orthorhombic ordered Ba0.5Sr0.5Cu (Pmmn) by r2SCAN meta-GGA => shear modulus G 9 GPa, E-modulus 21 GPa
ilmenite-type MnMgO3 by HSE06 hybrid DFT => magnetization M 0.00 Bohr magnetons per atom
orthorhombic gallium monochloride (GaCl) (Cmcm) by HSE06 hybrid DFT => calculated Eg^dir 2.36 eV, bandgap calculated with spin–orbit coupling (SOC) 1.96 eV
tetragonal Lu2Ca2LiNaSi2O8F4(001) slab (I4_1/acd) by r2SCAN meta-GGA (remark: may be polar) => γ_surf 1.23 J/m2
triclinic Cs2Sb2TeSe3 (P-1) by r²SCAN+rVV10 => density 4.90 g cm⁻³, decomposition energy ΔEd (compound minus competing phases) 9 meV/atom, cohesive energy per atom 3.01 eV per atom
monoclinic ytterbium lutetium tantalum oxide (Yb2LuTaO6) (P2_1/c) by r2SCAN meta-GGA => V/N 12.8 Å³ per atom
Mg6HgIn (P-6m2) by r2SCAN meta-GGA => calculated energy band gap 0.00 eV
orthorhombic zirconium palladium germanide (Zr5PdGe2) (Cmcm), (312)-oriented surface by r2SCAN meta-GGA => γ_surf 1.71 J/m2
triclinic ScSiTeSe2 (P-1) by an optimally tuned hybrid (PBE-based) => tuned short-range Hartree–Fock exchange fraction 32.0 %, position variance ⟨r²⟩ − ⟨r⟩² of the tuning Wannier function 3.23 Å²
tetragonal nickel copper silicide (Ni2CuSi) (I4/mmm), (112)-oriented surface, spin-paired calculation by DFT (PBEsol) => vacuum work function 5.06 eV
orthorhombic CdHg8PbTl2Rb4S16 (F222) by r²SCAN+rVV10 => V/N 28.1 Å³ per atom
monoclinic yttrium aluminum bromide (YAlBr6) (C2/c) by PBEsol, at the ground state's structure => estimated energy separation from the Ce³⁺ 5d state to the conduction band minimum 1.08 eV
β-ZrSi (Cmcm), (111) surface by r2SCAN meta-GGA => vacuum work function 4.12 eV
monoclinic ZnTeO4 (P2_1/c) by the study of doping limits (r²SCAN, against HSE06's band edges) => E_pin(p-type) − E_VBM 1.20 eV, EC − EF at the n-type doping limit -0.76 eV
Y3Pd2 (R-3) by r2SCAN meta-GGA => density 6.49 g cm⁻³, cohesive energy per atom 4.84 eV per atom, density of states at the Fermi level 1.035 per eV per atom
Ba3Fe2TeO9 (P63/mmc) by DFT (PBEsol) (remark: the magnetic order is undecided) => largest atom-resolved magnetic moment 3.42 μB, Js 0.00 T